First-principles data

PBEsol on r2SCAN+rVV10 geometries predicts that an isolated slab with 8 metal-atom layers built from bulk ferroelectric Pca21 HfO₂ in the (011) orientation ([001] polar axis, adsorbate-free, equilibrium in-plane lattice, areas and face polarity taken before relaxation) (remark: not checked against measurements) has an E(parent bulk) − E(monoclinic P21/c bulk) of 60.0 meV per cation.